DFT results

Within r2SCAN+rVV10, the etch step (*Si)(*SiH)SiF2 + HF(g) + NH3(g) → (*Si)SiF3 + *SiH2 + NH3(g) (HF breaking the Si-Si chain bond, with NH3 as the proton's relay; once the site has reacted with 1 HF) on H-Si(110) surface with each top Si atom singly terminated (cell area 1.25 nm²) (remark: this method missed its lab check on barriers) is found to have an activation barrier (from an intermediate) of 0.82 eV, an E_TS (relative to separated reactants) of -0.21 eV, a reverse barrier height measured from the adsorbed product state of 0.92 eV and an effective activation energy E_a,eff (largest rise from any state to any subsequent state, desorption included) of 0.82 eV.
Within optB88-vdW//r2SCAN+rVV10, the reaction Ru(C6H6)(chd·H)* + H2 → RuH(C6H6)* + chd·H2 on methylated amorphous SiO2 (a model of SiOCH), with 2.8 Si-CH3 and 1.4 OH per nm², carrying the product of O-H* + Ru(C6H6)(chd) → O-Ru(C6H6)(chd·H)* (surface cell area 1.45 nm²) (remark: not checked against measurements; a lower path may exist; an unconfirmed saddle; one patch of a glass that a learned potential made; the saddle may be that of another motion; the slab may have a lower form) is found to have a barrier height measured from the adsorbed state of 1.45 eV and an apparent activation energy relative to the separated reactants of 1.36 eV.
Within HSE06-D3(BJ)//r2SCAN+rVV10, the reaction SiH2Cl* → SiH2* + Cl* (decomposition of an adsorbed fragment; the group's Cl moves to a surface Si atom that is three or more bonds from its site, and its Si atom bonds to a surface Si atom that is two bonds from its site) at the two atoms of one dimer (Si-SiH2Cl and Si-Cl) on otherwise clean Si(001)-2×1, with one Ge atom just under the site (2.36 nm² cell) (remark: r2SCAN+rVV10 missed its lab check on barriers; a state with two lone dangling bonds may have a lower, spin-polarized form) is found to have an activation energy E_a of 0.62 eV and a barrier for the reverse reaction of 1.25 eV.
The reaction O-H* + Ru(EtCp)(dmpd) → O-Ru(EtCp)* + Hdmpd (first ligand exchange; dmpd = 2,4-dimethylpentadienyl) on OH-terminated α-Al₂O₃(0001) with a bridging-OH coverage of 15.3 per nm² (1.37 nm² supercell) was studied in rev-vdW-DF2//r2SCAN+rVV10 (remark: r2SCAN+rVV10 missed its lab check on barriers; a higher saddle may lie on the way; a lower path may exist; the saddle covers only part of the step), where its ΔE‡ (from the adsorbed state) equals 2.88 eV, its TS energy vs. separated reactants equals 1.97 eV and its activation energy of the reverse reaction starting from the adsorbed products equals 0.65 eV.